Calculated properties

## Fe₃AlO₆ (No. 146), uniaxial [0001] strain of +0.8%
DFT-PBE results
directionally averaged hole effective mass (harmonic mean): 1.329 m0
highest spin moment of any atom: 3.772 Bohr magnetons
E_strained − E_unstrained: 0.394 meV atom⁻¹
uniaxial tensile stress (negative in compression): 1.841 GPa

## LaAg₂ (No. 191)
PW91 results
volume per atom: 25 Å³ per atom

## K₂TiF₆ (No. 164)
DFT-PBE results
remark: doubtful
directionally averaged hole effective mass (harmonic mean): 5.978 m0

## AuNbP₂ (No. 166)
PW91 results
density of states within about 0.2 eV of the Fermi energy: 0.417 states/eV per atom
average electron speed at the Fermi level: 3.638 10⁵ m/s

## Pb2SbBr (P3m1)
DFT-PBE results
volume per atom: 39 Å³ per atom

## Sc₅InN₆ (No. 12)
PET-MAD-S 1.6+D3(BJ) (machine-learned potential) results
arithmetic mean of the Voigt and Reuss shear moduli: 151.2 GPa
aggregate Young's modulus Y (VRH): 361.8 GPa

## PtAuSn₆Bi₂ (No. 5)
AM05 results
density of states within about 0.2 eV of the Fermi energy: 0.429 states/eV per atom

## HfNbTi2O8 (Cmm2)
r2SCAN+D3(BJ)-ATM results
highest spin moment of any atom: 0.307 Bohr magnetons